Computed values

Formula & Method & Result \\
\hline
anti-Ruddlesden-Popper Na$_4$OI$_2$ (001) deposited on cubic Si (111) & r2SCAN+rVV10 & shortest interfacial contact distance 2.76 angstrom \\
P3121 IrGe4(10-10) on Fm-3m MgO(100) & r2SCAN+rVV10 & shortest interfacial contact distance 2.44 angstrom; interface dipole 1.39 eV \\